Relaxed structures from a DFT study of the reaction GaCH3* → Ga* + CH3* (decomposition of an adsorbed fragment; the group's CH3 moves to a surface Ge atom that is three or more bonds from its site) bridging neighbouring atoms of two dimers in one row (Ge and Ge) on otherwise clean Ge(001)-2×1

They can include metastable forms and reference structures, such as a clean host or a free molecule. Learned potentials proposed many of the starting structures, and made any amorphous part.

A slab (CGaGe112H37), relaxed in r2SCAN+rVV10 with the first 64 atoms held:
151
Lattice="16.001 0 0 0 16.001 0 0 0 25" pbc="T T F"
H 2 0.829 6
H 6 0.829 6
H 10.001 0.829 6
H 14.001 0.829 6
H 2 3.171 6
H 6 3.171 6
H 10.001 3.171 6
H 14.001 3.171 6
H 2 4.829 6
H 6 4.829 6
H 10.001 4.829 6
H 14.001 4.829 6
H 2 7.171 6
H 6 7.171 6
H 10.001 7.171 6
H 14.001 7.171 6
H 2 8.83 6
H 6 8.83 6
H 10.001 8.83 6
H 14.001 8.83 6
H 2 11.172 6
H 6 11.172 6
H 10.001 11.172 6
H 14.001 11.172 6
H 2 12.83 6
H 6 12.83 6
H 10.001 12.83 6
H 14.001 12.83 6
H 2 15.172 6
H 6 15.172 6
H 10.001 15.172 6
H 14.001 15.172 6
Ge 2 2 7
Ge 6 2 7
Ge 10.001 2 7
Ge 14.001 2 7
Ge 2 6 7
Ge 6 6 7
Ge 10.001 6 7
Ge 14.001 6 7
Ge 2 10.001 7
Ge 6 10.001 7
Ge 10.001 10.001 7
Ge 14.001 10.001 7
Ge 2 14.001 7
Ge 6 14.001 7
Ge 10.001 14.001 7
Ge 14.001 14.001 7
Ge 0 2 8.414
Ge 4 2 8.414
Ge 8.001 2 8.414
Ge 12.001 2 8.414
Ge 0 6 8.414
Ge 4 6 8.414
Ge 8.001 6 8.414
Ge 12.001 6 8.414
Ge 0 10.001 8.414
Ge 4 10.001 8.414
Ge 8.001 10.001 8.414
Ge 12.001 10.001 8.414
Ge 0 14.001 8.414
Ge 4 14.001 8.414
Ge 8.001 14.001 8.414
Ge 12.001 14.001 8.414
Ge 7.944 -0.001 9.832
Ge 15.935 0.001 9.823
Ge 4.064 4.003 9.83
Ge 7.986 4 9.827
Ge 12.042 4.005 9.839
Ge 15.976 4.002 9.831
Ge 4.012 7.994 9.818
Ge 7.953 7.998 9.818
Ge 12.031 7.988 9.809
Ge 15.944 7.997 9.82
Ge 4.058 12.008 9.815
Ge 7.983 12.005 9.816
Ge 12.064 12.01 9.81
Ge 15.99 12.003 9.822
Ge 4.024 15.998 9.835
Ge 11.999 15.997 9.833
Ge 1.967 0.003 11.141
Ge 2.027 4.002 11.144
Ge 1.971 7.999 11.144
Ge 9.995 7.964 11.121
Ge 2.033 12.005 11.143
Ge 10.033 12.026 11.117
Ge 10.007 4.011 11.18
Ge 9.961 15.978 11.181
Ge 13.964 0.006 11.327
Ge 6.037 4.002 11.342
Ge 14.014 4.009 11.342
Ge 5.975 7.991 11.306
Ge 13.981 7.986 11.322
Ge 6.02 12.022 11.311
Ge 14.027 12.004 11.315
Ge 5.986 15.991 11.354
Ge 10.102 9.996 12.401
Ge 1.996 2.002 12.532
Ge 9.992 1.994 12.549
Ge 1.993 6.001 12.537
Ge 2.014 10.003 12.529
Ge 1.991 14.005 12.532
Ge 9.996 6.011 12.576
Ge 9.939 13.973 12.572
Ge 5.994 10.002 12.721
Ge 6.002 2.001 12.806
Ge 13.991 2.001 12.799
Ge 5.998 6.015 12.802
Ge 13.971 6.004 12.816
Ge 14.033 10 12.758
Ge 6.024 13.988 12.832
Ge 13.999 14.001 12.779
Ge 8.174 10.005 13.835
Ge 11.921 9.992 14.022
Ge 0.083 1.877 14.127
Ge 3.908 2.134 14.131
Ge 11.905 2.142 14.148
Ge 3.908 5.877 14.131
Ge 11.865 5.921 14.147
Ge 0.076 6.138 14.13
Ge 0.1 9.873 14.119
Ge 3.935 10.139 14.116
Ge 3.908 13.878 14.12
Ge 11.896 13.96 14.099
Ge 0.077 14.137 14.13
Ge 8.088 1.866 14.151
Ge 8.069 6.106 14.194
Ge 8.102 14.034 14.225
Ge 3.008 0.003 14.914
Ge 0.98 4.009 14.915
Ge 3.022 8.013 14.91
Ge 0.984 12.006 14.906
Ge 10.955 0.04 14.953
Ge 9.027 3.982 14.971
Ge 11.288 8.015 15.295
Ge 11.206 11.938 15.316
Ge 8.795 8.174 15.413
Ge 8.708 11.874 15.385
Ge 0.617 0.007 15.742
Ge 3.371 4.005 15.744
Ge 11.412 4.025 15.749
Ge 0.632 8.009 15.74
Ge 3.373 12.01 15.729
Ge 8.585 15.984 15.77
H 11.826 8.091 16.737
H 11.798 11.929 16.737
Ga 7.808 10.009 16.777
H 5.293 9.769 16.936
C 6.074 9.893 17.69
H 5.867 10.8 18.256
H 6.063 9.028 18.353

A slab (CGaGe112H35), relaxed in r2SCAN+rVV10 with the first 64 atoms held:
149
Lattice="16.001 0 0 0 16.001 0 0 0 25" pbc="T T F"
H 2 0.829 6
H 6 0.829 6
H 10.001 0.829 6
H 14.001 0.829 6
H 2 3.171 6
H 6 3.171 6
H 10.001 3.171 6
H 14.001 3.171 6
H 2 4.829 6
H 6 4.829 6
H 10.001 4.829 6
H 14.001 4.829 6
H 2 7.171 6
H 6 7.171 6
H 10.001 7.171 6
H 14.001 7.171 6
H 2 8.83 6
H 6 8.83 6
H 10.001 8.83 6
H 14.001 8.83 6
H 2 11.172 6
H 6 11.172 6
H 10.001 11.172 6
H 14.001 11.172 6
H 2 12.83 6
H 6 12.83 6
H 10.001 12.83 6
H 14.001 12.83 6
H 2 15.172 6
H 6 15.172 6
H 10.001 15.172 6
H 14.001 15.172 6
Ge 2 2 7
Ge 6 2 7
Ge 10.001 2 7
Ge 14.001 2 7
Ge 2 6 7
Ge 6 6 7
Ge 10.001 6 7
Ge 14.001 6 7
Ge 2 10.001 7
Ge 6 10.001 7
Ge 10.001 10.001 7
Ge 14.001 10.001 7
Ge 2 14.001 7
Ge 6 14.001 7
Ge 10.001 14.001 7
Ge 14.001 14.001 7
Ge 0 2 8.414
Ge 4 2 8.414
Ge 8.001 2 8.414
Ge 12.001 2 8.414
Ge 0 6 8.414
Ge 4 6 8.414
Ge 8.001 6 8.414
Ge 12.001 6 8.414
Ge 0 10.001 8.414
Ge 4 10.001 8.414
Ge 8.001 10.001 8.414
Ge 12.001 10.001 8.414
Ge 0 14.001 8.414
Ge 4 14.001 8.414
Ge 8.001 14.001 8.414
Ge 12.001 14.001 8.414
Ge 15.937 0.001 9.821
Ge 4.064 4.002 9.828
Ge 7.984 4.002 9.827
Ge 12.041 4.006 9.84
Ge 15.978 4.001 9.829
Ge 4.012 7.994 9.817
Ge 7.955 8 9.823
Ge 12.031 7.988 9.812
Ge 15.944 7.997 9.819
Ge 4.057 12.008 9.814
Ge 7.985 12.005 9.819
Ge 12.063 12.01 9.813
Ge 15.99 12.003 9.821
Ge 4.023 15.998 9.834
Ge 7.942 15.999 9.831
Ge 11.999 15.996 9.833
Ge 1.967 0.003 11.141
Ge 2.028 4.001 11.144
Ge 1.972 7.999 11.142
Ge 10 7.969 11.132
Ge 2.033 12.005 11.141
Ge 10.036 12.034 11.129
Ge 10.006 4.017 11.182
Ge 9.96 15.979 11.179
Ge 13.966 0.007 11.323
Ge 6.034 4 11.34
Ge 14.017 4.004 11.338
Ge 5.972 7.987 11.306
Ge 13.982 7.985 11.322
Ge 6.017 12.024 11.311
Ge 14.029 12.005 11.315
Ge 5.983 15.99 11.352
Ge 10.088 10.004 12.422
Ge 1.997 2.001 12.533
Ge 9.992 1.997 12.541
Ge 1.993 6.001 12.535
Ge 2.013 10.002 12.527
Ge 1.992 14.005 12.531
Ge 9.985 6.022 12.591
Ge 9.929 13.977 12.589
Ge 5.979 10.001 12.715
Ge 6.002 2 12.805
Ge 13.993 1.999 12.795
Ge 5.996 6.01 12.802
Ge 13.979 5.998 12.81
Ge 14.038 10 12.756
Ge 6.02 13.99 12.833
Ge 14.006 14.003 12.775
Ge 8.147 10.004 13.84
Ge 11.942 9.985 14.041
Ge 0.082 1.873 14.128
Ge 8.09 1.859 14.146
Ge 3.908 2.133 14.131
Ge 11.903 2.127 14.133
Ge 3.907 5.875 14.129
Ge 11.882 5.899 14.145
Ge 0.078 6.134 14.129
Ge 0.101 9.871 14.118
Ge 3.929 10.138 14.116
Ge 3.906 13.878 14.12
Ge 11.913 13.95 14.106
Ge 0.081 14.136 14.129
Ge 8.055 6.105 14.209
Ge 8.087 14.039 14.237
Ge 3.007 0.004 14.916
Ge 10.963 0.024 14.945
Ge 0.981 4.004 14.914
Ge 3.02 8.009 14.91
Ge 0.983 12.004 14.905
Ge 9.026 3.976 14.96
Ge 11.297 7.997 15.302
Ge 11.213 11.937 15.34
Ge 8.794 8.175 15.416
Ge 8.692 11.874 15.383
Ge 0.616 0.004 15.744
Ge 3.371 4.004 15.743
Ge 11.411 4.004 15.737
Ge 0.628 8.006 15.74
Ge 3.372 12.009 15.728
Ge 8.592 15.988 15.776
Ga 7.784 10.01 16.769
H 5.278 9.686 16.934
C 6.051 9.874 17.683
H 5.809 10.795 18.211
H 6.073 9.037 18.381

A slab (CGaGe112H38, net moment 1 μB), relaxed in r2SCAN+rVV10 with the first 64 atoms held:
152
Lattice="16.001 0 0 0 16.001 0 0 0 25" pbc="T T F"
H 2 0.829 6
H 6 0.829 6
H 10.001 0.829 6
H 14.001 0.829 6
H 2 3.171 6
H 6 3.171 6
H 10.001 3.171 6
H 14.001 3.171 6
H 2 4.829 6
H 6 4.829 6
H 10.001 4.829 6
H 14.001 4.829 6
H 2 7.171 6
H 6 7.171 6
H 10.001 7.171 6
H 14.001 7.171 6
H 2 8.83 6
H 6 8.83 6
H 10.001 8.83 6
H 14.001 8.83 6
H 2 11.172 6
H 6 11.172 6
H 10.001 11.172 6
H 14.001 11.172 6
H 2 12.83 6
H 6 12.83 6
H 10.001 12.83 6
H 14.001 12.83 6
H 2 15.172 6
H 6 15.172 6
H 10.001 15.172 6
H 14.001 15.172 6
Ge 2 2 7
Ge 6 2 7
Ge 10.001 2 7
Ge 14.001 2 7
Ge 2 6 7
Ge 6 6 7
Ge 10.001 6 7
Ge 14.001 6 7
Ge 2 10.001 7
Ge 6 10.001 7
Ge 10.001 10.001 7
Ge 14.001 10.001 7
Ge 2 14.001 7
Ge 6 14.001 7
Ge 10.001 14.001 7
Ge 14.001 14.001 7
Ge 0 2 8.414
Ge 4 2 8.414
Ge 8.001 2 8.414
Ge 12.001 2 8.414
Ge 0 6 8.414
Ge 4 6 8.414
Ge 8.001 6 8.414
Ge 12.001 6 8.414
Ge 0 10.001 8.414
Ge 4 10.001 8.414
Ge 8.001 10.001 8.414
Ge 12.001 10.001 8.414
Ge 0 14.001 8.414
Ge 4 14.001 8.414
Ge 8.001 14.001 8.414
Ge 12.001 14.001 8.414
Ge 7.945 0 9.83
Ge 12.009 -0.001 9.831
Ge 15.942 0.001 9.824
Ge 4.055 4 9.826
Ge 7.981 3.999 9.826
Ge 12.043 4.002 9.833
Ge 15.976 3.999 9.825
Ge 4.019 7.996 9.816
Ge 7.952 8 9.823
Ge 12.027 7.992 9.816
Ge 15.957 7.999 9.82
Ge 4.052 12.007 9.817
Ge 7.979 12.003 9.82
Ge 12.054 12.007 9.815
Ge 15.989 12.005 9.821
Ge 4.02 15.999 9.833
Ge 2.018 4.003 11.142
Ge 1.983 7.999 11.144
Ge 9.991 7.978 11.135
Ge 2.026 11.998 11.146
Ge 10.024 12.014 11.133
Ge 1.969 0 11.153
Ge 10.01 4.01 11.168
Ge 9.969 15.988 11.169
Ge 13.974 0.008 11.33
Ge 6.027 4.003 11.334
Ge 14.016 4.003 11.334
Ge 5.977 7.994 11.313
Ge 13.991 7.988 11.317
Ge 6.015 12.011 11.316
Ge 14.024 12.008 11.313
Ge 5.982 15.994 11.344
Ge 2.004 2.005 12.535
Ge 9.996 1.999 12.545
Ge 2.034 5.995 12.515
Ge 2.058 10.003 12.516
Ge 10.095 9.996 12.454
Ge 2.005 13.997 12.542
Ge 10.011 6.007 12.558
Ge 9.958 13.985 12.551
Ge 5.973 10.003 12.745
Ge 6.004 2.003 12.796
Ge 13.998 2.004 12.803
Ge 5.97 6.004 12.796
Ge 13.963 6.002 12.801
Ge 14.018 10.002 12.755
Ge 6.021 13.993 12.812
Ge 14.012 14.002 12.782
Ge 8.147 9.997 13.887
Ge 0.091 1.864 14.136
Ge 8.087 1.871 14.144
Ge 3.917 2.127 14.132
Ge 11.91 2.153 14.147
Ge 3.877 5.917 14.121
Ge 11.867 5.919 14.149
Ge 0.093 6.034 14.07
Ge 8.063 6.088 14.136
Ge 0.117 9.974 14.065
Ge 11.922 9.995 14.072
Ge 3.907 10.076 14.123
Ge 3.926 13.868 14.132
Ge 11.905 13.976 14.093
Ge 0.091 14.141 14.143
Ge 8.105 14.064 14.172
Ge 10.955 0.053 14.943
Ge 1.047 3.96 14.937
Ge 1.058 12.047 14.942
Ge 3.021 15.996 14.921
Ge 9.022 3.986 14.957
Ge 0.853 8.002 15.329
Ge 3.355 7.997 15.327
Ge 11.264 8.002 15.315
Ge 8.684 11.942 15.349
Ge 11.199 11.967 15.326
Ge 8.74 8.11 15.42
Ge 3.428 4.017 15.73
Ge 3.446 11.977 15.729
Ge 8.58 15.984 15.75
Ge 0.629 0.005 15.751
Ge 11.407 4.028 15.753
H 0.256 8.009 16.749
H 11.799 8.053 16.759
Ga 7.603 10.046 16.768
H 11.771 11.976 16.755
H 5.07 7.894 17.2
C 3.983 7.977 17.192
H 3.556 7.122 17.717
H 3.69 8.899 17.694

A slab (CGaGe112H35), relaxed in r2SCAN+rVV10 with the first 64 atoms held:
149
Lattice="16.001 0 0 0 16.001 0 0 0 25" pbc="T T F"
H 2 0.829 6
H 6 0.829 6
H 10.001 0.829 6
H 14.001 0.829 6
H 2 3.171 6
H 6 3.171 6
H 10.001 3.171 6
H 14.001 3.171 6
H 2 4.829 6
H 6 4.829 6
H 10.001 4.829 6
H 14.001 4.829 6
H 2 7.171 6
H 6 7.171 6
H 10.001 7.171 6
H 14.001 7.171 6
H 2 8.83 6
H 6 8.83 6
H 10.001 8.83 6
H 14.001 8.83 6
H 2 11.172 6
H 6 11.172 6
H 10.001 11.172 6
H 14.001 11.172 6
H 2 12.83 6
H 6 12.83 6
H 10.001 12.83 6
H 14.001 12.83 6
H 2 15.172 6
H 6 15.172 6
H 10.001 15.172 6
H 14.001 15.172 6
Ge 2 2 7
Ge 6 2 7
Ge 10.001 2 7
Ge 14.001 2 7
Ge 2 6 7
Ge 6 6 7
Ge 10.001 6 7
Ge 14.001 6 7
Ge 2 10.001 7
Ge 6 10.001 7
Ge 10.001 10.001 7
Ge 14.001 10.001 7
Ge 2 14.001 7
Ge 6 14.001 7
Ge 10.001 14.001 7
Ge 14.001 14.001 7
Ge 0 2 8.414
Ge 4 2 8.414
Ge 8.001 2 8.414
Ge 12.001 2 8.414
Ge 0 6 8.414
Ge 4 6 8.414
Ge 8.001 6 8.414
Ge 12.001 6 8.414
Ge 0 10.001 8.414
Ge 4 10.001 8.414
Ge 8.001 10.001 8.414
Ge 12.001 10.001 8.414
Ge 0 14.001 8.414
Ge 4 14.001 8.414
Ge 8.001 14.001 8.414
Ge 12.001 14.001 8.414
Ge 15.942 0.001 9.821
Ge 4.053 4.001 9.826
Ge 7.979 4 9.824
Ge 12.042 4.003 9.833
Ge 15.979 3.999 9.825
Ge 4.015 7.995 9.816
Ge 7.953 8.002 9.829
Ge 12.026 7.994 9.819
Ge 15.957 7.998 9.82
Ge 4.049 12.007 9.815
Ge 7.98 12.002 9.822
Ge 12.054 12.007 9.817
Ge 15.992 12.003 9.821
Ge 4.02 15.999 9.831
Ge 7.944 15.999 9.831
Ge 12.008 15.998 9.831
Ge 1.97 -0.001 11.147
Ge 2.017 4.004 11.148
Ge 1.98 7.997 11.149
Ge 9.996 7.986 11.149
Ge 10.028 12.021 11.141
Ge 10.008 4.013 11.167
Ge 2.025 11.993 11.152
Ge 9.969 15.991 11.171
Ge 13.976 0.009 11.323
Ge 6.025 3.999 11.329
Ge 14.019 3.997 11.328
Ge 5.972 7.99 11.312
Ge 13.99 7.987 11.315
Ge 6.012 12.016 11.31
Ge 14.027 12.011 11.31
Ge 5.98 15.994 11.342
Ge 2.002 2.001 12.533
Ge 9.996 2.004 12.541
Ge 2.04 6.001 12.53
Ge 2.066 9.992 12.53
Ge 10.079 10.008 12.484
Ge 2.003 13.999 12.537
Ge 10.002 6.015 12.569
Ge 9.945 13.984 12.567
Ge 5.959 10.006 12.731
Ge 14.023 10.003 12.748
Ge 6.002 2.001 12.795
Ge 13.999 2.001 12.798
Ge 5.968 5.996 12.791
Ge 13.969 5.996 12.792
Ge 6.013 13.994 12.811
Ge 14.019 14.006 12.774
Ge 8.112 10.02 13.892
Ge 0.089 1.859 14.131
Ge 8.087 1.866 14.139
Ge 3.914 2.128 14.13
Ge 11.909 2.14 14.135
Ge 3.888 5.909 14.127
Ge 11.884 5.896 14.142
Ge 0.081 6.044 14.083
Ge 8.048 6.081 14.145
Ge 0.106 9.956 14.075
Ge 11.952 10.002 14.094
Ge 3.917 10.08 14.133
Ge 3.92 13.868 14.129
Ge 11.922 13.959 14.095
Ge 0.092 14.143 14.138
Ge 8.086 14.066 14.181
Ge 10.966 0.034 14.925
Ge 1.035 3.962 14.923
Ge 1.045 12.04 14.924
Ge 3.017 15.997 14.919
Ge 9.021 3.98 14.952
Ge 3.383 7.994 15.329
Ge 11.279 7.989 15.308
Ge 0.85 8 15.369
Ge 8.737 8.117 15.397
Ge 8.651 11.948 15.375
Ge 11.213 11.972 15.374
Ge 0.625 0.003 15.749
Ge 3.415 4.012 15.73
Ge 11.408 4.009 15.743
Ge 3.431 11.983 15.727
Ge 8.592 15.987 15.75
Ga 7.563 10.031 16.737
H 5.114 7.872 17.186
C 4.027 7.968 17.188
H 3.594 7.119 17.716
H 3.749 8.894 17.692
